{"formula": "wurtzite AlN", "sg": "P63mc", "case": "Pt on Al's site, charge +2, spin 1/2, about Cs symmetry, nucleus: N with 3 Al at 1.94 to 1.95 Å and 1 Pt at 1.97 Å, 1.97 Å from the atom with the most spin", "xc": "PBEsol on HSE06 geometries", "¹⁴N isotropic hyperfine coupling constant [MHz]": 0.36, "nitrogen-14 anisotropic hyperfine parameter (A∥ − a)/2 [MHz]": 4.68, "quadrupolar coupling constant CQ for nitrogen-14 [MHz]": 4.90, "spin density integrated over the atom's Voronoi cell [electrons]": 0.088}
{"formula": "h-boron nitride", "case": "pair made of an oxygen-on-nitrogen substitution and an oxygen-on-nitrogen substitution, at the measured lattice, charge +1, spin 1/2, about Cs symmetry, nucleus: N with 3 B at 1.44 to 1.46 Å, 1.46 Å from the atom with the most spin", "xc": "PBEsol on HSE06 geometries", "¹⁴N isotropic hyperfine coupling constant [MHz]": 9.36, "nitrogen-14 anisotropic hyperfine parameter (A∥ − a)/2 [MHz]": 1.70, "quadrupolar coupling constant CQ for nitrogen-14 [MHz]": -0.62, "spin density integrated over the atom's Voronoi cell [electrons]": 0.034}